DFT results

compound; symmetry; system; functional; K0 [GPa]; measured
SnPtS4; C2/m; -; optB88-vdW; 40; -
zinc tin sulfide (ZnSnS3); P3m1; started as P3m1; PBE+D3(BJ); 28; -
Mg2Sb3AsO12; Cmm2; -; PBEsol; 177; -
intermetallic TiMo; Cmmm; -; r2SCAN; 183; -
Fe2PtNi9; P4/mmm; -; MACE-MPA-0 (machine-learned potential); 212; -
manganese cobalt nickel germanide (Mn3Co2NiGe6); Cmmm; -; PET-OMat-S (machine-learned potential); 146; -
ordered GaSb0.25As0.75; P-43m; on the lattice of In4SbAs3; PBE+D3; 18; -
intermetallic Nb6PtPd; P4/mmm; -; PET-OMat-S (machine-learned potential); 184; -
fcc titanium; -; -; PBEsol; 115; Ti (P63/mmc): bulk modulus = 105.1 GPa (isothermal)
ordered Sn0.5Ge0.5; P63mc; -; PET-MAD-S 1.6 (machine-learned potential); 51; -
ordered In0.4Al0.6P0.4As0.6; Imm2; -; PBEsol; 70; -
HfSiN2O; P21; -; MACE-MPA-0 (machine-learned potential); 54; -
LiGaS2 (lithium thiogallate); P3m1; -; PET-MAD-S 1.6 (machine-learned potential); 43; -
bcc tantalum; -; -; PBEsol; 210; bulk modulus = 196.3 GPa
NiSrSi2O6; C2/c; -; rigid-ion Morse (force field); 112; -
ZrSiC2; P63mc; -; SevenNet-0 (machine-learned potential); 183; -
ordered Na0.5Li0.5BiO3; Cmmm; -; MACE-MPA-0 (machine-learned potential); 100; -
VCo6Ge3Si3; P6mm; -; PET-OMat-S (machine-learned potential); 181; -
lithium hafnium molybdenum oxide (Li2HfMoO4); P-6m2; -; SevenNet-l3i5 (machine-learned potential); 111; -
ordered Sr3Sn0.5Ge0.5O; Imm2; -; MACE-MPA-0 (machine-learned potential); 47; -
ordered Ga0.5Al0.5N; P4/mmm; -; PBE; 233; -
ordered Hf0.25Zr0.75O2; C222; -; LDA; 197; -
tungsten molybdenum oxide (W2MoO9); Cmmm; -; PET-OMat-S (machine-learned potential); 164; -
ScLuSi2O7; C2; -; PBEsol; 160; -
Al6PAs3Sb2; Cm; -; PET-OMAD-S (machine-learned potential); 63; -
InScY4N6; P-6m2; -; MACE-MPA-0 (machine-learned potential); 115; -
LiNaAsPN4; I-4; -; PET-OMAD-S (machine-learned potential); 108; -
TiS2 (titanium disulfide); P-3m1; on the lattice of HfS2; PBE+D3(BJ); 14; unstrained TiS2 (P-3m1): bulk modulus = 45.9 GPa
ScGa2AlO6; R3; -; PBE; 190; -
AlTaO4 (aluminum tantalate); I41/amd; -; r2SCAN; 266; -
barium lanthanum arsenide (Ba3LaAs2); Immm; -; PBEsol; 34; -
intermetallic Co3Cd4; C2/m; -; PET-OMat-S (machine-learned potential); 82; -